DFT results

an As vacancy with added 2 F near the interface of Al2O3 on cation-terminated In0.5Ga0.5As(001) (2.0 Å into the In0.5Ga0.5As from interface 1, the upper cation-terminated (001) face of In0.5Ga0.5As against Al2O3) was studied in hybrid DFT (HSE06) (remark: one site in one model; a metastable level; this method missed its lab check), where its E(0/-1) − EV, with EV of In₀.₅Ga₀.₅As equals 0.36 eV.